Compound & System & Functional & Remark & Result \\
\hline
organosilicate glass (SiCOH) with CH3/Si = 2/3 (Si$_{27}$C$_{18}$O$_{45}$H$_{54}$ model) & one triplet O2 molecule & r2SCAN+rVV10 & not checked against measurements; the glass is a bond-switching model; the search can miss sites where the gas takes an electron or reacts & solution energy at the lowest site (from the free gas, negative if bound, median over 5 cells) -0.28 eV; solution energy at the lowest site with zero-point energy (from the free gas, negative if bound, median over 5 cells) -0.25 eV \\
vitreous SiO$_2$ & one NO molecule & PBE0-D3(BJ) on r2SCAN+rVV10 geometries & not checked against measurements; a learned potential made the glass; the search can miss sites where the gas takes an electron or reacts & solution energy at the lowest site (from the free gas, negative if bound, median over 5 cells) -0.26 eV \\
hydrogenated amorphous silicon nitride (SiN:H) with 20% H (modelled as Si44N62H26) & one CH4 molecule & r2SCAN+rVV10 & not checked against measurements; the glass is a bond-switching model & solution energy at the lowest site (from the free gas, negative if bound, median over 5 cells) 0.29 eV; solution energy at the lowest site with zero-point energy (from the free gas, negative if bound, median over 5 cells) 0.39 eV \\
organosilicate glass (SiCOH) with CH3/Si = 1 (Si$_{22}$C$_{22}$O$_{33}$H$_{66}$ model) & one N2 molecule & PBE0-D3(BJ) on r2SCAN+rVV10 geometries & not checked against measurements; the glass is a bond-switching model & solution energy at the lowest site (from the free gas, negative if bound, median over 5 cells) -0.19 eV \\